{"compound": "In2 O6 Sn1 Zn1", "space_group": "#73", "system": "temperature: 300", "method": "Boltzmann equation in the hybrid HSE06", "mean lattice thermal conductivity in HSE06 at 300 K [W/(m K)]": 5.21, "lattice thermal conductivity in its worst direction at 300 K by the Boltzmann equation in HSE06 [W/(m K)]": 5.10, "ratio of the best direction's lattice thermal conductivity to the worst's at 300 K by the Boltzmann equation in HSE06": 1.05, "mean width of the phonons, as a share of their frequency, at 300 K by the Boltzmann equation in HSE06 [%]": 3.12, "share of the lattice thermal conductivity that is tunnelling between modes at 300 K by the Boltzmann equation in HSE06 [%]": 15.99}
{"compound": "Sc2Hf3N4", "space_group": "C2/m", "system": "(31-2) surface", "method": "DFT (r2SCAN)", "surface energy [J/m²]": 1.54}
{"compound": "La5Sb4Te", "space_group": "Immm", "method": "r2SCAN+rVV10", "magnetic moment [μB per atom]": 0.00}
{"compound": "Cs1 Li6 Nb1 O6", "space_group": "#166", "system": "(10-11)-oriented surface", "method": "DFT (r2SCAN)", "remark": "may be polar", "surface energy [J/m²]": 0.71}
{"compound": "GeSiS4", "space_group": "I-4", "method": "r2SCAN, static, by perturbation theory", "largest static d for like polarisations [pm/V]": 24.43, "powder-averaged static d [pm/V]": 17.88}
{"compound": "Nd2O2(O2)", "space_group": "C2/m", "method": "a model fitted to full electron-phonon transport (PBEsol, on bands fitted to HSE06's)", "best power factor with electrons, as a mean over directions, by a model fitted to full matrix elements [μW/(cm K²)]": 4.6}
{"compound": "Ba3Fe3SbSi2O14", "space_group": "P321", "method": "r2SCAN+U", "density [g/cm³]": 4.88, "energy above competing phases [meV/atom]": -16}
{"compound": "B2 C2 Tb1", "space_group": "#127", "method": "phonons alone in r2SCAN, at 300 K", "mean free path of electrons at 300 K in r2SCAN, with any correction for spin-orbit coupling [nm]": 10.2, "phonon-limited resistivity at 300 K in r2SCAN, with any correction for spin-orbit coupling [μΩ cm]": 16.34}
{"compound": "K2 O2 Zn1", "space_group": "#72", "experiment": "density = 3.36 g/cm³ (single crystal, directly measured, not X-ray)", "method": "DFT (r2SCAN)", "density [g/cm³]": 3.49, "energy above competing phases [meV/atom]": -18, "cohesive energy [eV/atom]": 3.25}
{"compound": "Fe2 La1 P2", "space_group": "#139", "method": "DFT (r2SCAN)", "volume [Å³ per atom]": 16.9}
{"compound": "ScO2", "space_group": "C2/m", "method": "DFT (r2SCAN)", "electronic permittivity by r2SCAN": 4.47}
{"compound": "Si1 Zn1 Zr4", "space_group": "#124", "method": "G0W0 from r2SCAN", "lifetime of electrons at 2 eV by G0W0 [fs]": 4.8, "inelastic mean free path of electrons at 2 eV by G0W0 [nm]": 1.5, "inelastic mean free path of electrons at 5 eV by G0W0 [nm]": 0.3, "lifetime of holes at 2 eV by G0W0 [fs]": 2.2, "inelastic mean free path of holes at 2 eV by G0W0 [nm]": 0.7}
{"compound": "O9 P3 Sb1", "space_group": "#9", "method": "DFT (r2SCAN)", "hydrostatic piezoelectric coefficient [pC/N]": 14.27, "largest piezoelectric shear coefficient [pC/N]": 17.8}
{"compound": "Be1 Cd1 Sb4 Sn2", "space_group": "#121", "method": "r2SCAN+rVV10", "volume [Å³ per atom]": 30.8}
{"compound": "Sr2Mg3H10", "space_group": "C2/m", "method": "DFT (r2SCAN)", "electronic permittivity by r2SCAN": 3.97}
{"compound": "Er3Cu4Ge4", "space_group": "Immm", "method": "DFT (r2SCAN)", "ratio of the second-greatest to the greatest of the three principal plasma energies": 0.76, "share of sunlight that a flat surface absorbs [%]": 51, "transmittance of daylight through a film 10 nm thick [%]": 27, "plasmonic quality −ε1/ε2 at 633 nm": 0.00, "reflectance at 633 nm [%]": 48, "contrast of the reflectance between polarisations at 633 nm [points]": 2}